Calculated properties

amorphous InGaZnO4 of low density (4.75 g/cm³), O atom (bonded to 1 In and 3 Zn; 3.62 Å from the defect) at an O vacancy holding one H (charge +1; as H on metal; the missing O was bonded to 2 In and 1 Ga; nearest metals Ga at 1.8 Å, In at 2.3 Å, In at 2.4 Å, Ga at 3.3 Å and Zn at 3.4 Å) / HSE06 on r2SCAN geometries (remark: such values missed their lab check; a learned potential made the glass) / nuclear quadrupole coupling constant C_Q of ¹⁷O: 3.21 MHz